Computed values

When VTcCl4F2 [C2/m] is calculated with r2SCAN+U, the formation energy per atom is -1.74 eV atom⁻¹.

We ran r2SCAN+rVV10 on Sc3SbSe6 [C2/m] and found that its magnetization M is 0.00 Bohr magnetons per atom.